Crystal, Space group, System, Theory, Remark, Result, expt.
InAlSe2, P-1, "(010) surface, 5.0 Å film", GGA-PBEsol, -, calculated smallest direct gap 1.549 eV, -
BeTlBr3, C2/m, "(001) surface, 5.4 Å film", GAM, -, calculated smallest direct gap 3.933 eV, -
(110)-oriented AcOH surface, #216, 4.1 Å film, HSE, -, calculated smallest direct gap 4.005 eV, -
(010)-oriented Ag2CdSiSeTe3 surface, #8, 4.4 Å film, r²SCAN, -, calculated smallest direct gap 2.001 eV, -
AlSiO3, -, "thin (10-10)-oriented layer, about 8 Å thick (on the ordered crystal's own axes), with Te for the outermost O", N12-SX, -, calculated smallest direct gap 1.746 eV, -
(100)-oriented ordered Mg0.5Cd0.5S0.5Se0.5 surface, #31, 4.2 Å film, HSE, -, calculated smallest direct gap 3.778 eV, -
(010)-oriented RbHgF2Br surface, #11, 9.7 Å film, SCAN+rVV10, -, calculated smallest direct gap 2.804 eV, -
(010)-oriented IrAsTe surface, #29, 12.3 Å film, HSE, -, calculated smallest direct gap 1.222 eV, -
Th2S2SeH2, #166, "atomically thin sheet, 2 layers", HSE06+D3(BJ), -, calculated smallest direct gap 3.745 eV; hole mass (harmonic mean over directions) 0.987 m_e, -
(010)-oriented PbCd3S4 surface, #8, 8.4 Å film, HSE, -, calculated smallest direct gap 2.359 eV, -
(100)-oriented LiAg3Cl4 surface, #121, 14.5 Å film, HSE, -, calculated smallest direct gap 3.384 eV, -
Na3Ca2BiO6, #70, -, HSE, -, calculated smallest direct gap 3.456 eV, -
ZnMoO4, P2/c, "(001) surface, 9.7 Å film", HSE, -, calculated smallest direct gap 4.802 eV, "bulk ZnMoO4 (wolframite, P2/c): band gap 3.22 eV"
(11-20)-oriented CaRuO3 surface, #167, 5.5 Å film, HSE, "doubtful: the run may have ended in a false, metastable or unconverged electronic or spin state", calculated smallest direct gap 1.523 eV; largest spin moment on one atom 0.035 μB, -
In2AlPAs2, I-4m2, "(100) surface, 8.3 Å film", HSE, -, calculated smallest direct gap 1.953 eV, -
CdO, P63/mmc, "(0001) surface, 11.8 Å film", HSE12, -, calculated smallest direct gap 2.005 eV, "CdO (Fm-3m): smallest direct gap 2.26 eV (polycrystal, optical, degenerate n-type, annealed at 900 C, Burstein shifted, photocurrent spectroscopy)"
HgTl2SnI4, #12, -, HSE, -, calculated smallest direct gap 2.473 eV, -
InAlBP3, #31, -, HISS, -, calculated smallest direct gap 1.453 eV; hole mass (harmonic mean over directions) 0.298 m_e, -
ordered Hg0.75Zn0.25Se, #121, -, HSE, -, calculated smallest direct gap 0.350 eV, -
(010)-oriented InGa2BAs4 surface, #8, 7.8 Å film, HSE03, -, calculated smallest direct gap 1.548 eV, -
(110)-oriented BaGeP2 surface, #122, 20.3 Å film, r²SCAN, -, calculated smallest direct gap 1.359 eV, -
Sr4SbBr5, C2/m, -, sX-LDA, -, calculated smallest direct gap 1.736 eV, -
MgPbSnSe3, #156, -, HSE, -, calculated smallest direct gap 0.663 eV, -
CdSn2O2Br2, #12, -, HSE, -, calculated smallest direct gap 2.873 eV; hole mass (harmonic mean over directions) 1.070 m_e, -
(100)-oriented BaAgSF surface, #129, 4.2 Å film, HISS, -, calculated smallest direct gap 2.577 eV, -
(11-20)-oriented CsAuF6 surface, #166, 12.1 Å film, HSE12, -, calculated smallest direct gap 5.155 eV, -
(010)-oriented Rb2LiVS4 surface, #70, 9.8 Å film, LDA, -, calculated smallest direct gap 0.737 eV, -
Cd5ZnSe6, P31m, "(10-10) surface, 6.4 Å film", HSE, -, calculated smallest direct gap 2.639 eV, -
(100)-oriented ordered CuIn0.5Al0.5Te2 surface, #121, 6.1 Å film, GGA-PBEsol, -, calculated smallest direct gap 1.038 eV, -
Ag2HgBr4, I-42m, "(101) surface, 5.4 Å film", LDA, -, calculated smallest direct gap 2.025 eV, -
Y2ScN3, P-3m1, "(11-20) surface, 10.0 Å film", HSEsol, -, calculated smallest direct gap 1.672 eV, -
(100)-oriented ZnTe surface, #136, 14.8 Å film, LDA, -, calculated smallest direct gap 1.396 eV, bulk ZnTe (F-43m): band gap 2.28 eV (298 K)